Computed values

Calculations on monoclinic Al5InGa2P2As6 (Pm) with GGA-PBEsol yield an enthalpy of formation of -0.39 eV/atom.
With GGA-PBE, we obtain for trigonal ordered Ta0.5Nb0.5N (P3m1) an enthalpy of formation of -0.75 eV/atom.
With PET-OMat-S (machine-learned potential), we obtain for trigonal Pd2Ni7Sn3 (P3m1) an enthalpy of formation of -0.18 eV/atom.
Calculations on hexagonal ordered Ti0.75Hf0.25 (P6_3/mmc) with revPBE (remark: doubtful: it includes the strain energy of another functional's geometry) yield an enthalpy of formation of 0.03 eV/atom.
Calculations on monoclinic TiPtS4 (P2/m) with PET-OMat-S+D3(BJ) (machine-learned potential) yield an enthalpy of formation of -0.87 eV/atom.
Calculations on trigonal Co2NiAl3 (P-3m1) with TPSS (remark: doubtful: it includes the strain energy of another functional's geometry) yield an enthalpy of formation of -0.61 eV/atom.
Calculations on tetragonal LaNbO4 (P-4m2) with GGA-PBE (remark: doubtful: it includes the strain energy of another functional's geometry) yield an enthalpy of formation of -2.78 eV/atom.
Calculations on O3-NaFeO2 with optB86b-vdW (remark: not the ground state; doubtful: it includes the strain energy of another functional's geometry) yield an enthalpy of formation of -1.51 eV/atom. As measured, it has a formation enthalpy of -698 kJ/mol (trigonal, 298 K).